DFT results

When Nb3SnO8 in P2 is calculated with DFT (LDA), the density of states within about 0.4 eV of the Fermi level is 0.397 states/eV per atom.